Computed values

Within WC, the Fe-Pt-Ni compound Fe3PtNi2 in C2/m (+3% biaxial strain in the (001) plane) is found to have a density of states within about 0.2 eV of the Fermi level of 0.659 states/eV per atom, a spin polarisation near the Fermi level of -47.22 % and a largest spin moment on one atom of 2.792 μB. NbP in Fm-3m was studied in GGA-PBE (remark: doubtful), where its density of states within about 0.2 eV of the Fermi level equals 0.752 states/eV per atom and its mean Fermi velocity equals 6.643 10⁵ m/s. PtPdNi2Si4 (platinum palladium nickel silicide) in Pm (+2.4% biaxial strain in the (001) plane) was studied in GGA-PBE, where its density of states within about 0.2 eV of the Fermi level equals 0.256 states/eV per atom, its energy relative to the unstrained cell equals 11.51 meV/atom and its mean in-plane stress, positive in tension equals 5.554 GPa. rock-salt LaTe was studied in WC, where its density of states within about 0.2 eV of the Fermi level equals 0.673 states/eV per atom and its mean Fermi velocity equals 6.814 10⁵ m/s. CdSnS2 (cadmium tin sulfide) in P4mm was studied in DFT-LDA (remark: doubtful), where its density of states within about 0.2 eV of the Fermi level equals 0.158 states/eV per atom. the Tl-Al compound Tl3Al in P4/mmm was studied in GGA-PBEsol, where its density of states within about 0.2 eV of the Fermi level equals 0.450 states/eV per atom. Within DFT-LDA, TaTe2 in R-3m (+3% uniaxial strain along [11-20]) is found to have a density of states within about 0.2 eV of the Fermi level of 0.651 states/eV per atom, a mean Fermi velocity of 4.798 10⁵ m/s, an energy relative to the unstrained cell of 7.447 meV/atom and a uniaxial stress, positive in tension of 2.988 GPa. Within r²SCAN, HFeS2 in Cmcm (remark: doubtful) is found to have a density of states within about 0.2 eV of the Fermi level of 0.734 states/eV per atom.